Simulation summary

* isolated tantalum adatom on the (100) surface of copper subjected to 3% tensile biaxial strain: transition-state theory on r2SCAN+rVV10 (remark: not checked against measurements; the adatom is metastable, as it's lower once it enters or rearranges the surface; functionals disagree on its spin; the prefactor is assumed, and may be tenfold off) atomic exchange rate per path, adatom with surface atom, at 25 °C 2.8e+08 s⁻¹, atomic exchange rate per path, adatom with surface atom, at 100 °C 1.7e+09 s⁻¹, atomic exchange rate per path, adatom with surface atom, at 250 °C 1.4e+10 s⁻¹, atomic exchange rate per path, adatom with surface atom, at 400 °C 4.3e+10 s⁻¹
* a single W adatom on Al(111) with Mg in a quarter of its top layer: transition-state theory on PBEsol (remark: not checked against measurements; the adatom is metastable, as it's lower once it enters or rearranges the surface; functionals disagree on its spin; the added element's arrangement is assumed; the prefactor is assumed, and may be tenfold off) atomic exchange rate per path, adatom with surface atom, at 25 °C 1.7e+09 s⁻¹, atomic exchange rate per path, adatom with surface atom, at 100 °C 1.1e+10 s⁻¹, atomic exchange rate per path, adatom with surface atom, at 250 °C 1e+11 s⁻¹, atomic exchange rate per path, adatom with surface atom, at 400 °C 3.7e+11 s⁻¹
* single V adatom on the Au(111) surface: transition-state theory on PBEsol with r2SCAN+rVV10's prefactor (remark: the same calculation in r2SCAN+rVV10 missed its lab check on barriers; the prefactor is assumed, and may be tenfold off) atomic exchange rate per path, adatom with surface atom, at 25 °C 190 s⁻¹, atomic exchange rate per path, adatom with surface atom, at 100 °C 20000 s⁻¹, atomic exchange rate per path, adatom with surface atom, at 250 °C 4.3e+06 s⁻¹, atomic exchange rate per path, adatom with surface atom, at 400 °C 8.4e+07 s⁻¹
* single Mn adatom on the Rh(110) surface: transition-state theory on PBEsol (remark: the same calculation in r2SCAN+rVV10 missed its lab check on barriers; the prefactor is assumed, and may be tenfold off) atomic exchange rate per path, adatom with surface atom, at 25 °C 0.18 s⁻¹, atomic exchange rate per path, adatom with surface atom, at 100 °C 79 s⁻¹, atomic exchange rate per path, adatom with surface atom, at 250 °C 80000 s⁻¹, atomic exchange rate per path, adatom with surface atom, at 400 °C 3.7e+06 s⁻¹
* a single Ir adatom on Mg(0001): transition-state theory on RPBE (remark: the same calculation in r2SCAN+rVV10 missed its lab check on barriers; the adatom is metastable, as it's lower once it enters or rearranges the surface; the prefactor is assumed, and may be tenfold off; only a scale, as the barrier is under 3 kT) atomic exchange rate per path, adatom with surface atom, at 250 °C 8e+11 s⁻¹, atomic exchange rate per path, adatom with surface atom, at 400 °C 1.8e+12 s⁻¹
* single Pd adatom on the Mo(211) surface: transition-state theory on r2SCAN+rVV10 (remark: this method missed its lab check on barriers; the program warned about an electronic state; the slab's magnetism may be an artefact; the prefactor is assumed, and may be tenfold off) atomic exchange rate per path, adatom with surface atom, at 25 °C 2.2e-17 s⁻¹, atomic exchange rate per path, adatom with surface atom, at 100 °C 1.4e-11 s⁻¹, atomic exchange rate per path, adatom with surface atom, at 250 °C 5.5e-05 s⁻¹, atomic exchange rate per path, adatom with surface atom, at 400 °C 0.25 s⁻¹
* a single Mn adatom on Ti(0001) under 3% of biaxial tension: transition-state theory on RPBE with PBEsol's prefactor (remark: not checked against measurements; functionals disagree on its spin; the prefactor is assumed, and may be tenfold off) atomic exchange rate per path, adatom with surface atom, at 25 °C 0.00034 s⁻¹, atomic exchange rate per path, adatom with surface atom, at 100 °C 0.52 s⁻¹, atomic exchange rate per path, adatom with surface atom, at 250 °C 2200 s⁻¹, atomic exchange rate per path, adatom with surface atom, at 400 °C 230000 s⁻¹
* isolated Ni adatom on 2 ML of pseudomorphic Ni on Ru(0001): transition-state theory on RPBE (remark: not checked against measurements; it's partly embedded in the top layer; the added element's arrangement is assumed; the prefactor is assumed, and may be tenfold off; only a scale, as the barrier is under 3 kT) atomic exchange rate per path, adatom with surface atom, at 400 °C 1.3e+12 s⁻¹
* single Ta adatom on the Pd(100) surface: transition-state theory on r2SCAN+rVV10 with PBEsol's prefactor (remark: this method missed its lab check on barriers; the adatom is metastable, as it's lower once it enters or rearranges the surface; the slab's magnetism may be an artefact; the prefactor is assumed, and may be tenfold off) atomic exchange rate per path, adatom with surface atom, at 25 °C 4.2e+09 s⁻¹, atomic exchange rate per path, adatom with surface atom, at 100 °C 1.6e+10 s⁻¹, atomic exchange rate per path, adatom with surface atom, at 250 °C 7.2e+10 s⁻¹
* single Hf adatom on the Ag(100) surface: transition-state theory on PBEsol with r2SCAN+rVV10's prefactor (remark: the same calculation in r2SCAN+rVV10 missed its lab check on barriers; the prefactor is assumed, and may be tenfold off) atomic exchange rate per path, adatom with surface atom, at 25 °C 1.5e+06 s⁻¹, atomic exchange rate per path, adatom with surface atom, at 100 °C 2.5e+07 s⁻¹, atomic exchange rate per path, adatom with surface atom, at 250 °C 6.4e+08 s⁻¹, atomic exchange rate per path, adatom with surface atom, at 400 °C 3.9e+09 s⁻¹
* single W adatom on Ta(110) with Ga in a quarter of its top layer: transition-state theory on RPBE with r2SCAN+rVV10's prefactor (remark: not checked against measurements; the added element's arrangement is assumed; the prefactor is assumed, and may be tenfold off) atomic exchange rate per path, adatom with surface atom, at 25 °C 0.00029 s⁻¹, atomic exchange rate per path, adatom with surface atom, at 100 °C 0.50 s⁻¹, atomic exchange rate per path, adatom with surface atom, at 250 °C 2400 s⁻¹, atomic exchange rate per path, adatom with surface atom, at 400 °C 260000 s⁻¹